DFT results

compound  space group  case  method  result
m-HfO2  -  La substituting for Hf next to W substituting for Hf, charge -2, spin 3/2, about C1 symmetry  PBEsol on HSE06 geometries  total hafnium spin population 0.21 electrons; total lanthanum spin population 0.02 electrons; total oxygen spin population 0.74 electrons; total tungsten spin population 2.03 electrons
ordered Hf0.5Zr0.5O2  Pc  N substituting for O next to W substituting for Hf, polar orthorhombic phase, Hf and Zr in alternate (001) planes, charge 0, spin 1/2, on the O site with 2 Hf and 1 Zr at a mean 2.11 Å, about C1 symmetry  r2SCAN on HSE06 geometries  total hafnium spin population 0.02 electrons; total nitrogen spin population -0.04 electrons; total oxygen spin population 0.21 electrons; total tungsten spin population 0.77 electrons; total zirconium spin population 0.04 electrons